DFT results

With DD-PBE0 + transition-state theory with r2SCAN prefactors, we obtain for interstitial H in amorphous In-Ga-Zn oxide (In:Ga:Zn = 2:2:1) (mean over samples) (remark: a learned potential made the glass; the activation energy is too high, to judge by measurements) a base-10 logarithm of the defect diffusivity in cm²/s at 100 °C in the +1 charge state of -17.7, a base-10 logarithm of the defect diffusivity in cm²/s at 200 °C in the +1 charge state of -14.2, a base-10 logarithm of the defect diffusivity in cm²/s at 300 °C in the +1 charge state of -12.0 and a base-10 logarithm of the defect diffusivity in cm²/s at 400 °C in the +1 charge state of -10.4.
With HSE06 + transition-state theory with r2SCAN prefactors, we obtain for H_i in a-In-Ga-O (In:Ga = 1:5) (independent structural model 4 with 180 atoms) (remark: a learned potential made the glass; the activation energy is too high, to judge by measurements) a base-10 logarithm of the defect diffusivity in cm²/s at 100 °C in the +1 charge state of -18.7, a base-10 logarithm of the defect diffusivity in cm²/s at 200 °C in the +1 charge state of -15.0 and a base-10 logarithm of the defect diffusivity in cm²/s at 300 °C in the +1 charge state of -12.6.
With HSE06 + transition-state theory with r2SCAN prefactors, we obtain for interstitial H in amorphous In-Ga-Zn oxide (In:Ga:Zn = 1:3:2) (168-atom sample no. 1) (remark: a learned potential made the glass; the activation energy is too high, to judge by measurements) a lg(D / cm² s⁻¹) at 100 °C, Fermi level at EC, with trapping at charge -1 of -19.1 and a lg(D / cm² s⁻¹) at 200 °C, Fermi level at EC, with trapping at charge -1 of -15.4.
With HISS + transition-state theory with r2SCAN prefactors, we obtain for interstitial H in amorphous In-Mg oxide (In:Mg = 5:1) (145-atom sample no. 6) (remark: a learned potential made the glass; the activation energy is too high, to judge by measurements on In-Ga-Zn oxides) a base-10 logarithm of the defect diffusivity in cm²/s at 100 °C in the +1 charge state of -21.5, a base-10 logarithm of the defect diffusivity in cm²/s at 200 °C in the +1 charge state of -17.3, a base-10 logarithm of the defect diffusivity in cm²/s at 300 °C in the +1 charge state of -14.5 and a base-10 logarithm of the defect diffusivity in cm²/s at 400 °C in the +1 charge state of -12.6.
Calculations on H_i in a-In-Ti-O (In:Ti = 5:1) (sample average) with HSE06 (relaxed in HSE06) + transition-state theory with r2SCAN prefactors (remark: a learned potential made the glass; the activation energy is too high, to judge by measurements on In-Ga-Zn oxides) yield a lg(D / cm² s⁻¹) at 100 °C, Fermi level at EC, with trapping at charge -1 of -18.4, a lg(D / cm² s⁻¹) at 200 °C, Fermi level at EC, with trapping at charge -1 of -14.7, a lg(D / cm² s⁻¹) at 300 °C, Fermi level at EC, with trapping at charge -1 of -12.4 and a lg(D / cm² s⁻¹) at 400 °C, Fermi level at EC, with trapping at charge -1 of -10.7.
With HSE06 (relaxed in HSE06) + transition-state theory with r2SCAN prefactors, we obtain for H at an interstitial site in amorphous In-Ga-Zn oxide (In:Ga:Zn = 10:1:1 at. ratio) (independent structural model 2 with 177 atoms) (remark: a learned potential made the glass; the activation energy is too high, to judge by measurements) a base-10 logarithm of the defect diffusivity in cm²/s at 100 °C in the +1 charge state of -19.5, a base-10 logarithm of the defect diffusivity in cm²/s at 200 °C in the +1 charge state of -15.6, a base-10 logarithm of the defect diffusivity in cm²/s at 300 °C in the +1 charge state of -13.1 and a base-10 logarithm of the defect diffusivity in cm²/s at 400 °C in the +1 charge state of -11.4.
Calculations on oxygen vacancy in amorphous Ga–Zn–O (Ga:Zn = 1:1) (independent structural model 4 with 162 atoms) with HISS + transition-state theory with r2SCAN prefactors (remark: a learned potential made the glass; not checked against measurements; corrected for the glass's own relaxation) yield a base-10 logarithm of the defect diffusivity in cm²/s at 100 °C in the +2 charge state of -28.9, a base-10 logarithm of the defect diffusivity in cm²/s at 200 °C in the +2 charge state of -22.9, a base-10 logarithm of the defect diffusivity in cm²/s at 300 °C in the +2 charge state of -19.0 and a base-10 logarithm of the defect diffusivity in cm²/s at 400 °C in the +2 charge state of -16.4.
With HSE06 + transition-state theory with r2SCAN prefactors, we obtain for V_O in a-In2O3 (independent structural model 1 with 180 atoms) (remark: a learned potential made the glass; not checked against measurements; corrected for the glass's own relaxation; a lower path may be missing) a base-10 logarithm of the defect diffusivity in cm²/s at 100 °C in the +2 charge state of -13.6.
Calculations on interstitial H in amorphous In-Sn oxide (In:Sn = 9:1) (153-atom sample no. 6) with HISS + transition-state theory with r2SCAN prefactors (remark: a learned potential made the glass; the activation energy is too high, to judge by measurements on In-Ga-Zn oxides) yield a base-10 logarithm of the defect diffusivity in cm²/s at 100 °C in the +1 charge state of -22.0, a base-10 logarithm of the defect diffusivity in cm²/s at 200 °C in the +1 charge state of -17.5, a base-10 logarithm of the defect diffusivity in cm²/s at 300 °C in the +1 charge state of -14.5 and a base-10 logarithm of the defect diffusivity in cm²/s at 400 °C in the +1 charge state of -12.4.
With DD-PBE0 + transition-state theory with r2SCAN prefactors, we obtain for H at an interstitial site in amorphous In-Ga-Zn oxide (In:Ga:Zn = 1:1:4 at. ratio) (independent structural model 4 with 156 atoms) (remark: a learned potential made the glass; the activation energy is too high, to judge by measurements) a lg(D / cm² s⁻¹) at 100 °C, Fermi level at EC, with trapping at charge -1 of -25.2, a lg(D / cm² s⁻¹) at 200 °C, Fermi level at EC, with trapping at charge -1 of -20.2 and a lg(D / cm² s⁻¹) at 300 °C, Fermi level at EC, with trapping at charge -1 of -16.9.
With HSE06 + transition-state theory with r2SCAN prefactors, we obtain for interstitial H in amorphous In-W-Zn oxide (In:W:Zn = 3:1:2) (155-atom sample no. 2) (remark: a learned potential made the glass; the activation energy is too high, to judge by measurements on In-Ga-Zn oxides) a base-10 logarithm of the defect diffusivity in cm²/s at 100 °C in the +1 charge state of -15.5, a base-10 logarithm of the defect diffusivity in cm²/s at 200 °C in the +1 charge state of -12.6, a base-10 logarithm of the defect diffusivity in cm²/s at 300 °C in the +1 charge state of -10.8 and a base-10 logarithm of the defect diffusivity in cm²/s at 400 °C in the +1 charge state of -9.5.
Calculations on amorphous SnO2 containing an H_i defect (independent structural model 2 with 156 atoms) with HSE06 + transition-state theory with r2SCAN prefactors (remark: a learned potential made the glass; the activation energy is too high, to judge by measurements on In-Ga-Zn oxides) yield a base-10 logarithm of the defect diffusivity in cm²/s at 100 °C in the +1 charge state of -22.4, a base-10 logarithm of the defect diffusivity in cm²/s at 200 °C in the +1 charge state of -17.8, a base-10 logarithm of the defect diffusivity in cm²/s at 300 °C in the +1 charge state of -14.9 and a base-10 logarithm of the defect diffusivity in cm²/s at 400 °C in the +1 charge state of -12.8.